Sc3AlO (Pmmm, orthorhombic) was studied in MACE-MPA-0 (machine-learned potential), where its B0 equals 88 GPa.

Within PET-MAD-S 1.6 (machine-learned potential), GaAl6As5Bi2 (R3m, rhombohedral) is found to have a B0 of 59 GPa.

MgZr3C (Pm-3m) was studied in GGA-PBEsol, where its B0 equals 127 GPa.

Within GGA-PBEsol, calcium tetrafluoroberyllate (I41/a, tetragonal) is found to have a B0 of 90 GPa.

Within PET-OMat-S (machine-learned potential), Rb2Pt3Se4 (Fmmm, orthorhombic) is found to have a B0 of 19 GPa.

Within PET-OMAD-S (machine-learned potential), GaAl5Sb6 (C222, orthorhombic) is found to have a B0 of 47 GPa.

LaScP2 (P4/mmm) was studied in HSE12s, where its B0 equals 85 GPa.

Within HSE06 hybrid DFT, CaCuRuSi2 (I-4m2, tetragonal) is found to have a B0 of 103 GPa.

NiPdZn2As2 (P-4m2) was studied in BEEF-vdW, where its B0 equals 95 GPa.

Ta2VCo2Cu (C2/m) was studied in MACE-MPA-0 (machine-learned potential), where its B0 equals 192 GPa.

PtNiSi (P42/mmc, tetragonal) was studied in GGA-PBEsol, where its B0 equals 207 GPa.

SnCSi6 (Pmm2) was studied in DFT-LDA, where its B0 equals 96 GPa.

Within MACE-MPA-0 (machine-learned potential), NaSr2AcTe4 (P2/m, monoclinic) is found to have a B0 of 32 GPa.

Within GGA-PBEsol, SrIr2As2 (I4/mmm, tetragonal) is found to have a B0 of 101 GPa.

YInN2 (P3m1, trigonal) was studied in PET-OMat-S (machine-learned potential), where its B0 equals 107 GPa.

Within MACE-MPA-0 (machine-learned potential), BaNiZnF6 (P312, trigonal) is found to have a B0 of 59 GPa.

Within PET-OMat-S (machine-learned potential), CaMnCoP2 (I-4m2, tetragonal) is found to have a B0 of 74 GPa.

Within PET-OMat-S (machine-learned potential), V3Au5 (Amm2) is found to have a B0 of 130 GPa.

Y4NS3 (Cmmm) was studied in GGA-PBEsol, where its B0 equals 111 GPa.

Y4SbS3 (I4/mmm, tetragonal) was studied in PET-MAD-S 1.6 (machine-learned potential), where its B0 equals 82 GPa.

Rb2CdCl2Br2 (I4/mmm) was studied in WC, where its B0 equals 18 GPa.

Within HSE06 hybrid DFT, Ti2RuCu (Fm-3m, cubic) is found to have a B0 of 186 GPa.

V2CrMoPt8 (Fmmm, orthorhombic) was studied in GGA-PBEsol (remark: not the ground state), where its B0 equals 278 GPa.

Within MACE-MPA-0 (machine-learned potential), InGa2AuAs4 (Pmm2) is found to have a B0 of 56 GPa.

Within r2SCAN meta-GGA, La2RhPtGa6 (Amm2, orthorhombic) is found to have a B0 of 95 GPa.

Within GGA-PBEsol, ZrNbMo4 (P-3m1, trigonal) is found to have a B0 of 220 GPa.

AgCu3Al2 (P3m1, trigonal) was studied in GGA-PBEsol, where its B0 equals 127 GPa.

Within GGA-PBEsol, K2Cd2SPo2 (C2/m, monoclinic) is found to have a B0 of 17 GPa.

Ag4Hg (Immm) was studied in PET-MAD-S 1.6 (machine-learned potential), where its B0 equals 82 GPa.

CoPdAu2In (P3m1, trigonal) was studied in PET-OMat-S (machine-learned potential) (remark: not the ground state), where its B0 equals 106 GPa.

TiTaIn2 (P4/mmm, tetragonal) was studied in GGA-PBEsol, where its B0 equals 129 GPa.

Within GGA-PBEsol, RhCu2 (C2/m, monoclinic) is found to have a B0 of 203 GPa.